DFT results

We ran PBE on TaRe2B [Cmcm] and found that its E_form is -0.41 eV/atom.
We ran HSE06 on SnRu2O2Cl4 [C2/m] and found that its calculated lowest direct bandgap is 1.21 eV.
We ran r2SCAN+rVV10 on ordered PdBr0.5Cl1.5 [P1] and found that its E_form is -0.60 eV/atom.
We ran PBE on TiCoAs [Pnma] and found that its magnetization M is 0.00 μB per atom.
When SrAg5 [P6/mmm] is calculated with PBE, the magnetization M is 0.00 μB per atom.
When Zr2ZnSb3 [P-4m2] is calculated with r2SCAN, the E_form is -0.60 eV/atom.
When SrLuAgTe3 [Cmcm] is calculated with PBEsol, the calculated electronic band gap is 0.64 eV.
When Sc2Fe2Ir4B [P4/mmm] is calculated with r2SCAN (remark: the magnetic order is undecided), the magnetization M is 0.00 μB per atom.